compound  symmetry  system  functional  result
Cs<sub>2</sub>SnSe<sub>3</sub>  C2/m  -  DFT-LDA  formation energy -0.9 eV/atom
TaPtS<sub>3</sub>Se  -  two-dimensional (2D) nanosheet, +2% biaxial strain in its plane  DFT (PBE)  density of states within about 0.2 eV of the Fermi level 0.639 states/eV per atom